DFT results

Calculations on the gas-phase reaction MoCpH(CO)3 + NH3 → MoCp(NH2)(CO)3 + H2 with ωB97M-V//PBE0-D3(BJ) (remark: not checked against measurements) yield a reaction enthalpy at 298 K of 92.0 kJ/mol, a Gibbs energy of reaction at 298 K and 1 bar of 104 kJ/mol, a Gibbs energy of reaction at 500 K and 1 bar of 112 kJ/mol and a Gibbs energy of reaction at 700 K and 1 bar of 118 kJ/mol. Calculations on the point defect Li(Ga) in zinc-blende gallium monoarsenide (q = -2, n_def = 1 × 10²⁰ cm⁻³, no scattering by free carriers) with HSE06 (partly with r2SCAN force constants) + T-matrix and Boltzmann transport (remark: the same calculation in r2SCAN missed its lab check on dopants that give free carriers; the defect's scattering is probably a little low; the change in the bonds probably reaches beyond the atoms calculated; from a small supercell, whose images affect the defect strongly) yield a mean phonon-defect scattering rate from the force-constant change alone (0.5 THz) of 0.047 ns⁻¹, a mean phonon-defect scattering rate from the force-constant change alone (1 THz) of 1.0 ns⁻¹, a mean phonon-defect scattering rate from the force-constant change alone (1.5 THz) of 14 ns⁻¹, a mean phonon-defect scattering rate from the force-constant change alone (2 THz) of 90 ns⁻¹, a mean phonon-defect scattering rate from the force-constant change alone (3 THz) of 49 ns⁻¹ and a mean phonon-defect scattering rate from the force-constant change alone (4 THz) of 52 ns⁻¹. Calculations on an O atom (bonded to 2 Ga and 1 Zn; 2.50 Å from the defect) at interstitial H (charge +1; as a hydroxyl; nearest metals In at 2.6 Å, Zn at 2.7 Å, Zn at 2.7 Å, Zn at 2.7 Å and Ga at 3.3 Å) in low-density amorphous InGaZnO4 (5.24 g/cm³) with r²SCAN (remark: such values missed their lab check; a learned potential made the glass) yield a quadrupole coupling C_Q of ¹⁷O of 4.61 MHz and a field-gradient asymmetry η of 0.63. Calculations on the point defect C(i) in trinickel silicide (Ni3Si) (space group #221) (lowest-energy site, C coordinated by 6 Ni) with r²SCAN yield a shortest C-Ni distance of 1.80 Å and a distance of C from the nearest ideal Ni site of 1.73 Å. Calculations on the reaction [C2H3O2]* + WF6 → F* + [C2H3O2]WF5 at a full inhibitor layer of acetic acid (bound by AcOH + NH2* → C2H3O2* + NH3; 4.3 per nm²), less one molecule per cell, on amorphous Si3N4 with 4.3 NH2 and 4.3 NH per nm² (1.16 nm² cell) with optB88-vdW//r2SCAN+rVV10 (remark: not checked against measurements; its edge-sharing tetrahedra may be unusually reactive; one patch of a glass that a learned potential made; the slab has a lower form) yield a reaction energy (from the separated reactants to the separated products) of 0.02 eV. In the lab, ZnCu (Pm-3m) shows a formation enthalpy of -23.45 kJ/mol, or -0.1215 eV/atom (β′, 298 K). Calculations on β-brass (ZnCu) with r2SCAN+rVV10//rev-vdW-DF2 (remark: not checked against measurements; has imaginary modes) yield a formation energy of -0.11 eV per atom. With HSE06 (partly with r2SCAN force constants) + T-matrix and Boltzmann transport, we obtain for the point defect Cd(Si) in 4H-carborundum (polytype 4H, site Si_h, q = -2, N_def = 1E20 cm^-3, carrier scattering excluded, direction-averaged) (remark: the same calculation in r2SCAN missed its lab check on dopants that give free carriers; the defect's scattering is probably a little low; from a small supercell, whose images affect the defect strongly) a lattice thermal conductivity at 300 K (free paths limited by boundaries to 20 nm) of 25.9 W/(m K), a lattice thermal conductivity at 300 K (free paths limited by boundaries to 100 nm) of 55.4 W/(m K) and a lattice thermal conductivity at 300 K (free paths limited by boundaries to 1000 nm) of 88.9 W/(m K). With LAK on r2SCAN geometries, we obtain for an In atom (bonded to 5 O at 2.08 to 2.19 Å) (the higher in coupling of 2 such) in non-crystalline In–Ga–Zn oxide with [In]:[Ga]:[Zn] = 10:1:1 (quenched structure 4, no defects) (remark: such values missed their lab check, which had only other elements; a learned potential made the glass) a quadrupole coupling C_Q of ¹¹⁵In of 202 MHz. Calculations on rutile TiO2 with 2 Al for Ti and 1 O vacancy in 16 formula units (lowest arrangement found, (101) film at +1% biaxial strain, space group P1, the ideal rutile cell's axes, single domain at 0 K and fixed strain) with PBEsol (remark: the same calculation in r2SCAN+rVV10 missed its lab check; the rutile cell can't hold a distortion that may lower it; functionals disagree over twofold along one direction; for one orientation of the dopants; the cell is polar, so this may be a frozen ferroelectric's response; undoped rutile TiO2 comes out much too soft) yield a lowest principal static permittivity of 77.7, a middle principal static permittivity of 112 and a highest principal static permittivity of 190. With RPBE//rev-vdW-DF2, we obtain for the transfer of CH3CH(CH2)CH3 from adsorbed Al(CH3CH(CH2)CH3)I to the Al-terminated γ-TiAl(110) surface to leave adsorbed AlI an activation barrier from the adsorbed reactant of 0.43 eV. With r2SCAN-D4//rev-vdW-DF2, we obtain for solid Ir2(C14H18)(CO)4 (C14H18 has SMILES CC1=C(C)C2=C(C)C(C)=C(C)C2=C1C) (P21/c molecular crystal with 4 formula units in the primitive unit cell) (remark: the same calculation in rev-vdW-DF2 missed its lab check on differences between like compounds) a static sublimation energy (no vibrations) of 123.7 kJ/mol, a sublimation enthalpy at 298 K (estimated as the static energy minus 2RT) of 118.8 kJ/mol and a D4 dispersion part of the static sublimation energy of 76.6 kJ/mol. With CCSD(T)//ωB97X-D3(BJ), we obtain for gaseous GeH2(OMe)2 (name: dimethoxygermane) (remark: not checked against measurements) a vertical ionization energy of 10.40 eV and an adiabatic ionization energy of 9.68 eV.